We ran r²SCAN on Li8Pb3 [R-3m, No. 166] and found that its volumetric mass density is 5.41 g/cm³, its energy above the lowest-energy combination of other phases is -2 meV per atom, its cohesive energy is 2.31 eV/atom and its density of states at the Fermi energy is 0.19 per eV per atom.

We ran r2SCAN, harmonic on RbRh2P2 [I4/mmm, No. 139] (element: Rh) and found that its lowest zone-center optical phonon frequency from r2SCAN (imaginary modes shown as negative) is 73 1/cm, its highest Γ-point phonon frequency without LO-TO splitting (r2SCAN) is 393 1/cm, its r2SCAN frequency of the softest cell-doubling mode (imaginary shown as negative) is 36 1/cm, its softest unstable phonon frequency calculated with the r2SCAN functional (negative, or 0 if there is none) is 0 1/cm, its ω_max (r2SCAN) is 393 1/cm and its r2SCAN phonon frequency averaged over all modes is 208 1/cm.

We ran r²SCAN on Tl2Pb2BeO4 [C2, No. 5] and found that its mean atomic volume is 19 Å^3/atom.

When Li2Ca5Hf10N16 [R-3m, No. 166] is calculated with r2SCAN+rVV10, the ΔHf is -1.9 eV/atom.